According to r²SCAN with HSE06 band edges, a vacant Cu site (Va_Cu) in CuInO8W2 (space group C2/c) (in the growth regime where the defect forms most readily) has a formation energy E_f of the defect with charge 0 for a Fermi level at the top of the valence band of 0.47 eV and a formation energy E_f of the defect with charge -1 for a Fermi level at the top of the valence band of 0.56 eV.